Calculated properties

rev-vdW-DF2 run on BI on Mo(110) (remark: this method missed its lab check; some starts fell apart, so it may be short-lived) finished: formation energy (against BH3(g), HI(g) and H2(g)) = -2.64 eV
RPBE//rev-vdW-DF2 run on RuO(chd) adsorbed on Ru(10-15), chd: 1,3-cyclohexadiene (remark: the same calculation in rev-vdW-DF2 missed its lab check) finished: formation energy (against Ru(s), CH4(g), H2O(g) and H2(g)) = 6.25 eV
HISS run on interstitial F in amorphous Ga-Zn oxide (Ga:Zn = 1:5), at a site where it rests at charge -1 as a fluoride ion, with F bonded to Zn at 2.02 Å, Zn at 2.04 Å, Zn at 2.37 Å, Fermi level at the conduction band minimum, against ½F2 (remark: a learned potential made the glass; not checked against measurements; one site in one model; includes a lasting rearrangement of the glass) finished: formation energy (charge -1) = -4.27 eV
r²SCAN+rVV10//rev-vdW-DF2 run on SiHCl adsorbed on Si-terminated ZrSi2(021) (axes c < a < b) (remark: the same calculation in rev-vdW-DF2 missed its lab check; some starts fell apart, so it may be short-lived) finished: formation energy (against SiH4(g), HCl(g) and H2(g)) = -1.77 eV
DD-PBE0 run on O interstitial defect in a low-density amorphous InGaZnO₄ network (5.24 g cm⁻³), at a site where it rests at charge 0 as a peroxide ion, with O bonded to Ga at 1.93 Å, In at 2.28 Å, and O bonded to Zn at 1.96 Å, In at 2.22 Å, Fermi level at the conduction band minimum, against ½O2 (remark: a learned potential made the glass; not checked against measurements, and a related check on crystals missed; a single hole may be bound too weakly; one site in one model; a lower form of another sort isn't counted) finished: formation energy (charge -1) = 0.04 eV
rev-vdW-DF2 run on CCHCH₂CHCCHCH₂CO on Ir(111) (remark: this method missed its lab check) finished: formation energy (against CH4(g), H2O(g) and H2(g)) = 6.67 eV
DD-PBE0 run on oxygen interstitial defect in amorphous In-Ga-Zn oxide of metal composition In:Ga:Zn = 3:1:1, at a site where it rests at charge 0 as a peroxide ion, with O bonded to Zn at 1.97 Å, Ga at 2.04 Å, and O bonded to In at 2.09 Å, In at 2.19 Å, Fermi level at the conduction band minimum, against ½O2 (remark: a learned potential made the glass; not checked against measurements, and a related check on crystals missed; a single hole may be bound too weakly; one site in one model) finished: formation energy (charge -1) = 0.64 eV
RPBE//rev-vdW-DF2 run on CH₃C on the Si-terminated C49-TiSi₂(021) surface (a < c < b) (remark: the same calculation in rev-vdW-DF2 missed its lab check) finished: formation energy (against CH4(g) and H2(g)) = 2.07 eV
optB88-vdW//rev-vdW-DF2 run on CH adsorbed on Ni/Si-terminated NiSi(111) precovered with 10.4 Si per nm², 1.16 nm² cell (remark: the same calculation in rev-vdW-DF2 missed its lab check on clean surfaces) finished: formation energy (against CH4(g) and H2(g)) = 0.37 eV, change in adsorption energy from the clean surface (positive if weaker) = -0.58 eV
optB88-vdW//rev-vdW-DF2 run on CHNH on Al-terminated θ-CuAl₂(001) (remark: the same calculation in rev-vdW-DF2 missed its lab check) finished: formation energy (against CH4(g), NH3(g) and H2(g)) = 0.71 eV
rev-vdW-DF2 run on Me-amd adsorbed on Al/Co-terminated CoAl(110), Me-amd: N,N'-dimethylacetamidinate (remark: this method missed its lab check) finished: formation energy (against CH4(g), NH3(g) and H2(g)) = 2.82 eV
HSE run on single Cl-for-O substitution in an amorphous oxide with cation composition In:Ga:Zn = 2:2:1, O site, pre-defect bonds 1.82/1.86 Å to Ga and 1.95 Å to Zn, E_F = E_C, vs. ½Cl₂ and ½O₂ (remark: a learned potential made the glass; not checked against measurements; one site in one model) finished: formation energy (charge +1) = 2.06 eV
optB88-vdW//rev-vdW-DF2 run on CH₃CCHCCH₂ adsorbate on the Al/Sc-terminated Al₃Sc(111) facet (remark: the same calculation in rev-vdW-DF2 missed its lab check) finished: formation energy (against CH4(g) and H2(g)) = 4.69 eV
r²SCAN run on oxygen interstitial defect in amorphous In-Ga-Zn oxide of metal composition In:Ga:Zn = 2:1:2, site with a peroxide configuration at q = 0, O–Ga and O–In bonds of 2.05 and 2.24 Å on one O and 1.91 and 2.21 Å on the other, respectively, E_F at the CBM, referenced to ½O₂ (remark: a learned potential made the glass; not checked against measurements, and a related check on crystals missed; a single hole may be bound too weakly; one site in one model) finished: formation energy (charge -1) = 0.34 eV
HSE06 (relaxed in HSE06) run on Cl interstitial in amorphous In-Ga-O (In:Ga = 2:1), where at net charge -1 it sits as a chloride ion forming a 2.57 Å Cl–Ga bond plus 2.77 Å and 2.95 Å Cl–In bonds, electron chemical potential at the CBM, referred to (1/2)Cl₂ (remark: a learned potential made the glass; not checked against measurements; one site in one model; includes a lasting rearrangement of the glass) finished: formation energy (charge -1) = -0.55 eV
HSE run on N_O defect in a-In-Ga-O (In/Ga = 1/2), O site, pre-defect bonds 1.84/1.88 Å to Ga and 2.17 Å to In, E_F = E_C, vs. ½N₂ and ½O₂ (remark: a learned potential made the glass; not checked against measurements, and a related check on crystals missed; one site in one model; includes a lasting rearrangement of the glass) finished: formation energy (charge +1) = 5.52 eV
HSE06 (relaxed in HSE06) run on fluorine interstitial defect in amorphous In-Ga-Zn oxide of metal composition In:Ga:Zn = 1:1:2, fluoride site at q = -1, bond lengths F–Zn 2.03 and 2.14 Å, F–In 2.20 Å, E_F at the CBM, relative to ½F₂ (remark: a learned potential made the glass; not checked against measurements; one site in one model) finished: formation energy (charge -1) = -3.82 eV
r²SCAN run on O₂ as a molecular interstitial in an amorphous Ga₂O₃ matrix, next to a void, where at charge 0 it settles as triplet-state O₂, both O atoms lacking metal bonds, Fermi level at the bottom of the conduction band, O₂ gas as the reference state (remark: a learned potential made the glass; not checked against measurements, and a related check on crystals missed; without dispersion; one site in one model) finished: formation energy (charge 0) = 0.98 eV, formation energy (charge -1) = 0.12 eV, formation energy (charge -2) = -0.64 eV
RPBE//rev-vdW-DF2 run on Ta(N(CH3)2)5(NH2) adsorbed on N-terminated ε-TaN(10-11) (remark: the same calculation in rev-vdW-DF2 missed its lab check; some starts fell apart, so it may be short-lived) finished: formation energy (against Ta(s), CH4(g), NH3(g) and H2(g)) = 12.12 eV
r²SCAN+rVV10//rev-vdW-DF2 run on SiClI₂ on the Si-terminated PtSi(011) surface (axes b < a < c) (remark: the same calculation in rev-vdW-DF2 missed its lab check; a bond is so stretched that an adsorbate may be little more than its pieces) finished: formation energy (against HCl(g), SiH4(g), HI(g) and H2(g)) = -3.98 eV
HSE run on a Ge vacancy near the interface of pseudomorphic Si0.5Ge0.5 on Si(001), 4.9 Å into the Si0.5Ge0.5 from interface 1, at a site bonded to 2 Ge + 2 Si, Fermi level at the VBM of Si0.5Ge0.5, against Ge (remark: one site in one model; not checked against measurements) finished: formation energy (charge 0) = 3.08 eV, formation energy (charge -1) = 3.46 eV, formation energy (charge -2) = 3.98 eV
r²SCAN+rVV10//rev-vdW-DF2 run on H adatom on Si-terminated NiSi₂(111) (remark: the same calculation in rev-vdW-DF2 missed its lab check) finished: formation energy (against H2(g)) = -0.42 eV
r²SCAN run on F on O's site in amorphous In-Ga-Zn oxide (In:Ga:Zn = 5:1:3), at an O site originally bonded to Ga at 1.92 Å, Zn at 2.14 Å, In at 2.26 Å, In at 2.28 Å, Fermi level at the conduction band minimum, against ½F2 and ½O2 (remark: a learned potential made the glass; not checked against measurements; one site in one model) finished: formation energy (charge +1) = -0.88 eV
optB88-vdW//rev-vdW-DF2 run on NH₂ on Cu(111) (remark: the same calculation in rev-vdW-DF2 missed its lab check) finished: formation energy (against NH3(g) and H2(g)) = 0.05 eV
HSE06 (relaxed in HSE06) run on single Cl-for-O substitution in an amorphous oxide with cation composition In:Ga:Zn = 5:1:6, O site with Ga–O = 1.82 Å and In–O = 2.13, 2.19 Å before defect formation, E_F = E_CBM, chemical potentials from ½Cl₂ and ½O₂ (remark: a learned potential made the glass; not checked against measurements; one site in one model) finished: formation energy (charge +1) = 1.43 eV, formation energy (charge -1) = 4.37 eV
HISS run on F on O's site in amorphous Ga-Zn oxide (Ga:Zn = 2:1), at an O site originally bonded to Ga at 1.85 Å, Ga at 2.03 Å, Zn at 2.12 Å, Zn at 2.15 Å, Fermi level at the conduction band minimum, against ½F2 and ½O2 (remark: a learned potential made the glass; not checked against measurements; one site in one model; includes a lasting rearrangement of the glass) finished: formation energy (charge -1) = 0.37 eV
rev-vdW-DF2 run on CH₃CH₂CH₂C adsorbate on the Al/Ir-terminated IrAl(110) facet (remark: this method missed its lab check) finished: formation energy (against CH4(g) and H2(g)) = 2.76 eV
DD-PBE0 run on N on O's site in amorphous In-Zn oxide (In:Zn = 2:1), at an O site originally bonded to Zn at 2.07 Å, Zn at 2.10 Å, In at 2.17 Å, In at 2.32 Å, Fermi level at the conduction band minimum, against ½N2 and ½O2 (remark: a learned potential made the glass; not checked against measurements, and a related check on crystals missed; a single hole may be bound too weakly; one site in one model) finished: formation energy (charge 0) = 4.74 eV
HSE run on single N-for-O substitution in an amorphous oxide with cation composition In:Ga:Zn = 2:1:3, in place of an O atom that was bonded to Zn at 1.98 and 2.02 Å and In at 2.07 and 2.23 Å, Fermi level at the bottom of the conduction band, with 1/2 N₂ and 1/2 O₂ as references (remark: a learned potential made the glass; not checked against measurements, and a related check on crystals missed; one site in one model) finished: formation energy (charge +1) = 5.96 eV, formation energy (charge -1) = 4.06 eV
RPBE//rev-vdW-DF2 run on Sc(CH3NC(CH3)NCH2)(Me-amd) adsorbed on Sc/Si-terminated ScSi(010) (axes c < a < b), Me-amd: N,N'-dimethylacetamidinate (remark: the same calculation in rev-vdW-DF2 missed its lab check) finished: formation energy (against Sc(s), CH4(g), NH3(g) and H2(g)) = 7.63 eV
r²SCAN+rVV10//rev-vdW-DF2 run on BF adsorbed on Rh(211) (remark: the same calculation in rev-vdW-DF2 missed its lab check; the slab's lower magnetic state isn't used) finished: formation energy (against BH3(g), HF(g) and H2(g)) = -3.62 eV
HISS run on an O vacancy near the interface of Al2O3 on As-terminated In0.5Ga0.5As(001), 1.0 Å into the amorphous Al2O3 from interface 1, the upper As-terminated (001) face of In0.5Ga0.5As against Al2O3, at a site bonded to 3 Al, Fermi level at the VBM of In0.5Ga0.5As, against O2 molecules (remark: one site in one model; includes a wider rearrangement of the stack; not converged with the cell's size; not checked against measurements) finished: formation energy (charge 0) = 5.08 eV